At the HSE06 level, the Mo 3d5/2 core level of ordered W0.5Mo0.5Se2 (No. 187) shows a core-electron binding energy (CEBE) measured from the VB top of 227.20 eV.

According to r²SCAN, the V 2p core level of InVO4 (C2/m) (reference: vanadium, in space group 229) has a core-electron binding energy (CEBE) measured from the VB top of 515.15 eV, a core-level shift of 3.05 eV, a core-level binding energy shift due to initial-state effects of 1.52 eV and a final-state screening contribution to the chemical shift of 1.53 eV.

At the HSE06 level, the Sn 3d5/2 core level of ZnSnSb2 (No. 122) shows a core-electron binding energy (CEBE) measured from the VB top of 482.87 eV.

According to HSE06, the Sr 3d5/2 core level of KSrPuF6 (No. 163) has a core-electron binding energy (CEBE) measured from the VB top of 132.41 eV.

According to r²SCAN, the Ti 2p core level of TiSn2O4 (No. 135) (reference: titanium, in space group 194) has a core-electron binding energy (CEBE) measured from the VB top of 456.34 eV, a core-level shift of 2.54 eV, a core-level binding energy shift due to initial-state effects of 1.47 eV and a final-state screening contribution to the chemical shift of 1.07 eV.

According to r²SCAN, the W 4f core level of ordered W0.25Mo0.75Se2 (No. 187) (reference: tungsten, in space group 229) has a core-electron binding energy (CEBE) measured from the VB top of 31.78 eV, a core-level shift of 0.38 eV, a core-level binding energy shift due to initial-state effects of 0.28 eV and a final-state screening contribution to the chemical shift of 0.10 eV.

At the HSE06 level, the In 3d5/2 core level of ordered InAs0.875P0.125 (No. 216) shows a core-electron binding energy (CEBE) measured from the VB top of 441.25 eV.

According to HSE06, the S 2p3/2 core level of ordered ZnSe0.75S0.25 (No. 160) has a core-electron binding energy (CEBE) measured from the VB top of 160.77 eV.

According to HSE06, the Hf 4f7/2 core level of fluorite HfO2 has a core-electron binding energy (CEBE) measured from the VB top of 14.33 eV.

According to HSE06, the Ti 2p3/2 core level of tialite (Al2TiO5) has a core-electron binding energy (CEBE) measured from the VB top of 455.45 eV.

At the r²SCAN level, the Sr 3d core level of Sr2SnMoO6 (No. 14) (reference: strontium, in space group 225) shows a core-electron binding energy (CEBE) measured from the VB top of 133.32 eV, a core-level shift of -0.88 eV, a core-level binding energy shift due to initial-state effects of -2.02 eV and a final-state screening contribution to the chemical shift of 1.14 eV.

At the r²SCAN level, the Sb 3d core level of InAl2Sb3 (No. 9) (reference: antimony, in space group 166) shows a core-electron binding energy (CEBE) measured from the VB top of 527.40 eV, a core-level shift of -0.80 eV, a core-level binding energy shift due to initial-state effects of -1.28 eV and a final-state screening contribution to the chemical shift of 0.48 eV.

According to r2SCAN+U, the O 1s core level of gamma-MnO2 (No. 12) has a core-electron binding energy (CEBE) measured from the VB top of 528.47 eV.

At the HSE06 level, the Si 2p3/2 core level of SrAl2Si2O8 (No. 15) shows a core-electron binding energy (CEBE) measured from the VB top of 98.39 eV.

At the r²SCAN level, the Cd 3d core level of chalcopyrite CdGeAs2 (reference: cadmium, in space group 194) shows a core-electron binding energy (CEBE) measured from the VB top of 404.71 eV, a core-level shift of -0.49 eV, a core-level binding energy shift due to initial-state effects of -0.99 eV and a final-state screening contribution to the chemical shift of 0.50 eV.

At the HSE06 level, the Te 3d5/2 core level of tetradymite-type Bi2Te2Se (R-3m) shows a core-electron binding energy (CEBE) measured from the VB top of 568.97 eV.